Within ωB97M-V/SMD//B3LYP-D4, the second transition state in the aqueous cleavage of the Si-C bond of SiF3-CH2OH (a cluster model of a low-k film, as made or after a plasma) by OH⁻ (3 further explicit waters, etchant at 1 mol/L, associative path; at this point: Si-O forms, Si-C breaks and H transfer) is found to have a Wiberg bond index of the Si–C bond to the leaving group of 0.32, an intrinsic atomic orbital partial charge on the central silicon atom of 1.93 e, an intrinsic atomic orbital (IAO) charge of the departing carbon of -0.46 e and a forming-bond Si–O Wiberg index of 0.43.